crystal; space group; case; theory; result; lab value
Zr(SeO3)2; P21/c; -; r2SCAN+rVV10; heat of formation -1.82 eV per atom; Zr(SeO3)2 (phase not stated): formation enthalpy = -1609.5 kJ/mol, or -1.8535 eV/atom (298.15 K, HF solution calorimetry)
red copper oxide; C2/m, monoclinic; -; r2SCAN+U; bulk modulus K 89 GPa; Cu2O (Cu2O type, Pn-3m): bulk modulus = 111.96 GPa (adiabatic, Hill average from single-crystal elastic constants, ultrasonic pulse)
ReMn2B (rhenium manganese boride); Cmcm, orthorhombic; (001) facet; DFT (r2SCAN); WF 3.57 eV; -
SnGeSeS; Pmc2_1, orthorhombic; temperature: 900, bands: hse06, carriers: holes, doping: 19; AMSET without the carriers' screening of phonons (r2SCAN's bands fitted to HSE06's, with spin-orbit coupling); "relative contribution of polar optical phonons to hole scattering in the pure crystal at 900 K 85 %; 1/τ_POP (holes, pure crystal, 900 K) 264.6 per ps; AMSET electrical conductivity at 900 K for a hole concentration of 10¹⁹ cm⁻³ 9 S/cm; p-type Seebeck coefficient S (10¹⁹ cm⁻³, 900 K, AMSET) 518 μV K⁻¹"; -
Pb3Rh2Se3 (lead rhodium selenide); R-3, rhombohedral; -; hybrid DFT (HSE06); calculated band-gap energy 0.00 eV; -
ZnCo3Te4 (zinc cobalt telluride); P-43m, cubic; double counting: following, bands: r2scan, kelvin: 600, wavelength: 633; r2SCAN+DMFT at 600 K with no U on the anions, paramagnetic, at long wavelengths; long-wavelength index of refraction from dynamical mean-field theory 2.51; -
Pt2ThSe4; C2/m; -; r2SCAN+rVV10; net spin moment 0.00 μB per atom; -
Ta4W3 intermetallic; P6/mmm, hexagonal; -; DFT (r2SCAN); volume 17.7 Å³/atom; -
Ga2BeGeP4; I-42m, tetragonal; -; hybrid DFT (HSE06); calculated smallest valence-to-conduction band separation at the same k-point 2.03 eV; -
SrNi7Al6O18 (strontium nickel aluminum oxide); P-1, triclinic; temperature: 300; Boltzmann equation in r2SCAN+U; "mean relative phonon linewidth at 300 K (r2SCAN+U) 1.7 %; coherence fraction κ_C/κ_L at 300 K (r2SCAN+U, BTE) 15.32 %"; -
TiHf2Sc2MgN6; C2/m, monoclinic; -; r2SCAN, for the best-conducting or the mean polarisation; lowest plasmon energy for the most conductive or the average polarisation 1.84 eV; -
Sc3HfN4; C2/m; -; DFT (r2SCAN); bulk modulus K 229 GPa; -
MnGeO4; Pmc2_1, orthorhombic; -; r2SCAN+U; calculated density 5.25 g/cm³; -
zinc-blende cadmium(II) selenide; F-43m, cubic; temperature: 300; hybrid DFT (HSE06); HSE06 lattice thermal conductivity κ_lat in the c direction at 300 K from the phonon Boltzmann equation 10.19 W m⁻¹ K⁻¹; CdSe (hexagonal, point group 6mm, P63mc): thermal conductivity = 6.9 W/(m K) (single crystal, along c, 293 K)
4H-carborundum; P6_3mc, hexagonal; -; DFT (r2SCAN); "κ_ph,a (300 K, r2SCAN BTE) 429.51 W m⁻¹ K⁻¹; κ_lat,b (300 K, BTE, r2SCAN) 429.51 W m⁻¹ K⁻¹; lattice thermal conductivity κ_L in the c direction at 300 K from the phonon BTE with the r2SCAN functional 341.58 W m⁻¹ K⁻¹; MFP below which phonons contribute 50% of κ_lat at 300 K (r²SCAN, BTE) 727.4 nm; average lattice thermal conductivity κ_L at 300 K without isotope scattering (Boltzmann transport equation, r2SCAN) 451.33 W m⁻¹ K⁻¹; τ_4ph⁻¹/τ_tot⁻¹ for heat-carrying modes (r2SCAN-BTE, T = 300 K) 1.1 %"; thermal conductivity = 471 W/(m K) (4H, single crystal, in the basal plane, 300 K, semi-insulating), thermal conductivity = 324 W/(m K) (4H, single crystal, along c, 300 K, semi-insulating)
ScGeAsTe4; Pnma, orthorhombic; -; hybrid DFT (HSE06); calculated band-gap energy 0.57 eV; -